DFT results

wurtzite GaN, defect pair of Ga-site Ca and Ga-site Li, Cs geometry, charge q = -2 | RPBE at r2SCAN's lattice (remark: the defect has a further local mode, which wasn't calculated; further local modes may be missing) | ⟨d(Li–N)⟩ over 4 N neighbors of the defect Li: 1.980 Å